First-principles data

compound  symmetry  system  functional  remark  result  expt.
methylated amorphous SiO2 with 2.8 × 10¹⁴ Si-CH3/cm² and 1.4 × 10¹⁴ OH/cm² (SiOCH model)  -  reaction CH3O3S* + H2 → MeSO3H + H* at a full inhibitor layer of methanesulfonic acid (bound by MeSO3H + OH* → CH3SO3* + H2O; 0.7 per nm²), 1.45 nm² cell  rev-vdW-DF2//r²SCAN+rVV10  r2SCAN+rVV10 missed its lab check on layers' densities and losses; one patch of a glass that a learned potential made; the slab may have a lower form  activation barrier (from the adsorbed state) 1.70 eV; transition-state energy (relative to the separated reactants) 1.60 eV; reaction energy (from the separated reactants to the adsorbed products) 0.72 eV; reaction energy (from the separated reactants to the separated products) 1.17 eV; desorption energy of the gaseous product 0.46 eV  -
atomic N adsorbed on Rh(111) precovered with 9.9 O per nm²  -  1.01 nm² cell  rev-vdW-DF2  the layer rearranges into a higher form than its reference, and a lower one may exist; the search may have missed a lower arrangement of the layer  shortest bond from adsorbate N to surface Rh 1.87 Å  -
amorphous Al2O3 with 7.2 F per nm²  -  Cl atom (bonded to 2 Al of the surface) of reacted HfCl4 (split into Cl3Hf (on F and O) and Cl (on Al)), coverage 0.90 per nm²  PBEsol ΔSCF on r²SCAN+rVV10 geometries  its lab check passed, but had no case like this; one small patch, and a learned potential made the glass; the surface is metastable, as it has a lower form; other products may be lower  core-level Cl 2p3/2 binding energy (from the vacuum level of the adsorbate-free surface, calibrated to one measured line) 205.74 eV  -
wurtzite gallium mononitride  -  H in an interstitial position complexed with Mn replacing Ga, charge +1, Cs symmetry, local vibrational mode: the 2nd highest of 4, a bend or wag of H across its bond to N  RPBE at r²SCAN's lattice  may lie within the host's longitudinal optical band  harmonic wavenumber 768 cm-1  -
a-SiOCN containing 11 at.% H (Si40O40N18C10H14 cell)  -  one NH3 molecule, at one cell's bottleneck, in a ring of 10 Si, 4 C and 6 O atoms, centred 1.13 Å from the nearest atom of the undisturbed glass, closest contact H to H 1.95 Å  r²SCAN on r²SCAN+rVV10 geometries  not checked against measurements; the glass is a bond-switching model  barrier to permeation (highest point of the easiest path through the glass, relative to the free gas) 0.78 eV; barrier to diffusion (highest point of the easiest path through the glass, relative to the lowest site) 1.21 eV  -
amorphous In-Ga-Zn-O (In:Ga:Zn = 1:2:1)  -  O atom (neighbours Ga at 1.85 Å (which has 4 O), Ga at 1.96 Å (5 O), Zn at 2.08 Å (5 O), In at 2.19 Å (5 O)), defect-free, quenched sample 2  LAK ΔSCF on r²SCAN geometries  not checked against measurements; a learned potential made the glass  core-level O 1s binding-energy shift (relative to its element's mean in the defect-free film) 0.30 eV  -
zinc blende Al0.83Sc0.17N doped with 4.17% Lu on the cation sites  -  stress-free, one quasi-random Al38Sc8Lu2N48 cell  LDA  not checked against measurements  energy relative to the wurtzite phase 79.1 meV per formula unit  -
gallium zinc oxide (amorphous, 1 Ga per 1 Zn)  -  Ga atom (neighbours O at 1.82, 1.85 and 1.94 Å; H at 1.64 Å; nearest metal Ga at 2.92 Å; 1.64 Å from the defect) at an O vacancy holding one H (charge 0; as H on metal; the missing O was bonded to 2 Ga and 1 Zn; nearest metals Ga at 1.8 Å, Zn at 2.0 Å, Ga at 2.9 Å, Zn at 3.0 Å and Zn at 3.1 Å)  LAK on r²SCAN geometries  not checked against measurements; a learned potential made the glass; the isotropic part lacks core polarization; this form is never the stable one in HSE06  isotropic ⁶⁹Ga hyperfine coupling 112 MHz; principal ⁶⁹Ga hyperfine value (smallest in size) 105 MHz; principal ⁶⁹Ga hyperfine value (middle in size) 106 MHz; principal ⁶⁹Ga hyperfine value (largest in size) 126 MHz  -
a shorted capacitor of polar (Pca21) HfO2 (001) between Re(0001) electrodes  -  8 cation planes thick, hcp Re strained to fit the film, abrupt single-domain model, polarization counted from cubic fluorite  LDA on r²SCAN+rVV10 geometries  the same calculation in r2SCAN+rVV10 missed its lab check; the electrode is strained by up to 5.3%; includes any change in the interface's bonding  change in the electron barrier on polarization switching (pointing away from the electrode minus toward it) -0.95 eV  -
3C-carborundum  -  H in an interstitial position, in its lowest form at each charge  DD-r²SCAN  not checked against measurements  isotropic principal value of the elastic dipole (positive if it expands the crystal) (charge -1, Fermi level at the valence band top) 3.7 eV  -
dissociation RuO(Me-amd)* → RuO* + Me-amd* on the Ru(10-15) surface  -  Me-amd: N,N'-dimethylacetamidinate  rev-vdW-DF2  the barrier may be too low, as DFT didn't follow the whole path  Ru-N distance in the transition state (breaking bond) 2.63 Å; magnitude of the transition state's imaginary frequency (rigid slab) 215 cm-1; net Bader charge on the adsorbate in the transition state -1.19 e; zero-point correction to the forward barrier -0.04 eV  -
(101)-oriented nickel monosilicide surface  #62  outer planes as cut: Si/Si/Ni2/Ni at depths of 0.0/0.6/0.8/2.2 Å, axes: 5.2 × 3.4 × 5.6 Å  r²SCAN+rVV10//rev-vdW-DF2  not checked against measurements  work function 5.11 eV  NiSi (Pnma): work function = 4.82 eV
extra In atom in H-free amorphous silicon oxycarbide with 9% C  -  charge 0, mean over cells' lowest sites  r²SCAN  this method missed its lab check; the glass is a bond-switching model; charge or spin leaves the guest in some cells  distance from In to its nearest atom 2.31 Å  -
cubic columbium carbide  -  averaged over orientations, single crystal with fully diffuse surfaces  r²SCAN + a Boltzmann size-effect model  not checked against measurements; its bulk resistivity comes from a calculation that missed its lab check  square-wire resistivity at 295 K (5 nm wide) 38.3 μΩ cm; square-wire resistivity at 295 K (10 nm wide) 31.0 μΩ cm; square-wire resistivity at 295 K (20 nm wide) 27.6 μΩ cm; square-wire resistivity at 295 K (50 nm wide) 25.7 μΩ cm  -
beta-trisilicon tetranitride  -  silicon–nitrogen divacancy, on the N site with 3 Si neighbours at a mean 1.73 Å, net spin 2 μB at charge +1 and 1 μB at charge 0  r²SCAN  such energies were too low in their lab check  vertical emission energy if radiative (electron capture at charge +1) 3.88 eV; vertical photoionization energy (hole release from charge +1) 1.11 eV  -
the gas-phase dissociation WO2H2⁻ → WO2H⁻ + H  -  -  ωB97M-V//ωB97X-D3(BJ)  not checked against measurements; a ground state's spin is unsure; spin-contaminated  dissociation energy at 0 K 3.34 eV  -